DFT results

Within r²SCAN, Ga3Al5N7P in P3m1, trigonal is found to have a unit-cell parameter a of 3.208 Å, a cell length c of 21.09 Å, a mass density of 4.179 g/cm³ and a mean distance to the closest neighbouring atom of 1.928 Å.

Within HSE06, HfTa3O6 in R-3 (remark: doubtful: it includes the strain energy of another functional's geometry) is found to have a formation energy from the elements of -2.83 eV per atom.

Rb2CaMgSb2 in P-4m2, tetragonal was studied in GW (G₀W₀@PBEsol), where its calculated E_g (direct) equals 1.867 eV.

Sn2NbSe5S in Cm, monoclinic was studied in r2SCAN+D3(BJ), where its formation energy from the elements equals -0.60 eV per atom.

CuScTe2 in I-42d, tetragonal was studied in PBEsol, where its calculated bandgap energy equals 0.95 eV.

LiCd2InSe4 in I-42m (+1.5% biaxial strain in the (001) plane) was studied in vdW-DF, where its electron effective mass equals 0.15 m_0.

zincblende beryllium sulfide in F-43m, cubic ((001) plane strained biaxially by +2%, remaining dimensions unchanged) was studied in PBEsol+D3(BJ), where its electron effective mass equals 0.37 m_0.

Within HSE06, Al3BN3P in Cm, monoclinic is found to have a calculated bandgap energy of 0.69 eV.

InGaO3 in C2/c, monoclinic was studied in HSE06, where its formation energy from the elements equals -1.84 eV per atom.

dinickel silicide in Fm-3m, cubic (with the lattice vectors of Pd2Si) was studied in PET-OMat-S (machine-learned potential), where its lowest ω_opt(Γ) (< 0 if imaginary) equals 138.7 cm⁻¹.

CoPtGeSi in Pmc21, orthorhombic (under +1.8% shear between [001] and [100]) was studied in PET-OMat-S (machine-learned potential), where its strain energy E_s equals 1.330 meV per atom and its stress in shear equals 1.700 GPa.

Within PBEsol, Pu3Al in P4mm, tetragonal is found to have a unit-cell parameter a of 4.561 Å, a cell length c of 3.757 Å, a mass density of 16.13 g/cm³, a mean distance to the closest neighbouring atom of 2.626 Å, a smallest first-neighbour distance of aluminum of 2.915 Å and a distance from Al to its farthest first-shell neighbor of 3.305 Å. Experiment gives Pu3Al (phase not stated) a density of 13.459 g/cm³ (X-ray density).

AsSb in P63mc, hexagonal was studied in rev-vdW-DF2, where its DOS within ~0.2 eV of E_F equals 0.370 states/eV per atom, its average Fermi velocity equals 3.731 10⁵ m/s and its total-energy difference E − E_C2/m equals 189.8 meV per atom.

Within LDA, Tl3NbO4 in I-42m, tetragonal is found to have an electron effective mass of 0.84 m_0.

Within PBEsol, InAl2P3 in C2/m, monoclinic (remark: doubtful) is found to have an electron effective mass of 0.21 m_0.

Pb3MgSe4 in I4/mmm was studied in PBEsol, where its elastic stiffness constant C33 equals 138.0 GPa, its elastic stiffness constant C44 equals 18.48 GPa, its optical transition energy (median) equals 2.569 eV, its VRH Poisson's ratio equals 0.271, its longitudinal sound velocity v_l (polycrystalline) equals 3.567 km/s and its S-wave velocity of the polycrystalline material equals 2.000 km/s.

ordered Zr0.5Ti1.5CoSi in Pm, monoclinic was studied in r²SCAN, where its DOS within ~0.2 eV of E_F equals 0.905 states/eV per atom.

Within rVV10, chrysene (C18H12) (at 1 GPa) is found to have an electron effective mass of 1.14 m_0.

MgCdCu4O6 in Pmm2 was studied in rMS-RPBEl (remark: doubtful: it includes the strain energy of another functional's geometry), where its formation energy from the elements equals -0.80 eV per atom.

Within r²SCAN, cesium fluorosilicate in Fm-3m, cubic is found to have a static relative permittivity of 4.9.

InAl5AsSb5 in P3m1, trigonal was studied in WC, where its direction-averaged hole mass m_h (harmonic mean) equals 0.137 m_0.

Within LDA (VWN), ZrCo5 in P6/mmm is found to have a magnetic moment of 0.89 μB per atom.

Within PBEsol, LaTaN2O in Fmmm, orthorhombic is found to have a formation energy from the elements of -2.08 eV per atom.

Within LDA, ScPt2Pb in Cmcm, orthorhombic (remark: doubtful: it includes the strain energy of another functional's geometry) is found to have a formation energy from the elements of -0.75 eV per atom.